## AlGa₃Mg₄S₁₀ [#8]
TM results
remark: doubtful: it includes the strain energy of another functional's geometry
energy of mixing from Mg2Ga2S5 and Mg2Al2S5 in the P-3m1 structure: 0.047 meV/atom